First-principles data

Q: What does PBE give for the (11$\bar{2}$0) facet of AgInTe$_2$ (silver indium ditelluride) [R3m, no. 160] (film thickness 9.3 Å)?
A: The VBM depth below vacuum is 5.01 eV.

Q: What does HSE06 give for the (11-20) surface of Cd2HgSeTe2 [P3m1] (9.0 Å film)?
A: The VBM depth below vacuum is 5.73 eV.

Q: What does PBEsol give for the (11-20) surface of MgZn2Te3 [P3m1] (6.5 Å film)?
A: The VBM depth below vacuum is 5.37 eV.

Q: What does PBE give for the (11-20) surface of Cd5S3Se2 [R3m] (8.4 Å film)?
A: The VBM depth below vacuum is 5.88 eV.

Q: What does r²SCAN give for a sheet of WMoO4 [Cm] (2 layers)?
A: The VBM depth below vacuum is 6.69 eV.

Q: What does r²SCAN give for the (010) surface of YScInN3 [Imm2] (9.5 Å film)?
A: The VBM depth below vacuum is 3.95 eV.

Q: What does PBE+U give for the (010) surface of TlVO3 [Pbcm] (21.9 Å film)?
A: The VBM depth below vacuum is 6.68 eV.

Task: estimate the HSE06@PBE result for the ordered Ge$_{0.5}$Si$_{0.5}$O$_2$(001) surface [P2$_1$/c, no. 14] (film thickness 9.4 Å).
Answer: VBM depth below vacuum 8.54 eV

Task: estimate the RPBE result for a neutral S vacancy defect (next to 4 Bi and 2 Sb) in a sheet of Bi$_3$SbS$_3$Te$_3$ (calculated in a cell of 20 atoms) (remark: doubtful).
Answer: VBM depth below vacuum 4.93 eV

Task: estimate the PBEsol result for the (010) surface of In3PAsSb [Cm] (4.4 Å film).
Answer: VBM depth below vacuum 5.08 eV

Task: estimate the r²SCAN+D3(BJ) result for a two-dimensional structure of α-dibismuth triselenide (layer count 2).
Answer: VBM depth below vacuum 5.76 eV

Task: estimate the PBE result for the Zn$_2$CaAs$_2$(11$\bar{2}$0) surface [P$\bar{3}$m1, no. 164] (film thickness 8.4 Å).
Answer: VBM depth below vacuum 4.18 eV

Q: What does HSE06 give for a two-dimensional structure of GeSSe [P3m1, no. 156] (1 layer thick) (remark: doubtful)?
A: The VBM depth below vacuum is 6.07 eV.

Q: What does PBE+D3(BJ) give for the CdPbS$_2$(10$\bar{1}$0) surface [R$\bar{3}$m, no. 166] (film thickness 5.8 Å)?
A: The VBM depth below vacuum is 5.02 eV.

Q: What does r²SCAN+rVV10 give for a (100) film of HfO2 (about 10 Å thick)?
A: The VBM depth below vacuum is 8.09 eV.

Q: What does TPSS give for the (11$\bar{2}$0) facet of BiSb (bismuth antimonide) [R3m, no. 160] (film thickness 6.6 Å)?
A: The VBM depth below vacuum is 4.41 eV.

Q: What does rSCAN give for the AlGaNP(11$\bar{2}$0) surface [P3m1, no. 156] (film thickness 8.9 Å)?
A: The VBM depth below vacuum is 5.42 eV.

Task: estimate the r²SCAN+D3(BJ) result for a sheet of ZnI2 [P42/nmc] (3 layers).
Answer: VBM depth below vacuum 6.26 eV

Q: What does PBE give for the (11$\bar{2}$0) facet of AgHF$_2$ (silver hydrogen difluoride) [R$\bar{3}$m, no. 166] (film thickness 5.6 Å)?
A: The VBM depth below vacuum is 5.87 eV.

Q: What does HSE06@PBE give for the ordered Hf$_{0.5}$Zr$_{0.5}$O$_2$(100) surface [I$\bar{4}$m2, no. 119] (film thickness 8.0 Å)?
A: The VBM depth below vacuum is 7.95 eV.

Q: What does PBEsol give for the AlGa$_4$N$_3$P$_2$(11$\bar{2}$0) surface [R3m, no. 160] (film thickness 5.1 Å)?
A: The VBM depth below vacuum is 5.19 eV.

Q: What does LDA give for the wolframite indium orthoniobate(001) surface (film thickness 5.1 Å)?
A: The VBM depth below vacuum is 7.04 eV.

Task: estimate the RPBE result for the (100) surface of Cd4HgTe5 [I-4] (15.4 Å film).
Answer: VBM depth below vacuum 4.88 eV

Task: estimate the PW91 result for the ordered SnS$_{0.5}$Te$_{0.5}$(11$\bar{2}$0) surface [R$\bar{3}$m, no. 166] (film thickness 8.5 Å).
Answer: VBM depth below vacuum 4.52 eV